Computed values

| crystal | symmetry | case | theory | remark | electron effective mass m* [m_e] |
|---|---|---|---|---|---|
| IrPTe | #14 | - | vdW-DF2 | - | 0.74 |
| BeAs₂ | #15 | biaxially strained by -1.6% in the (001) plane | r²SCAN | doubtful | 0.40 |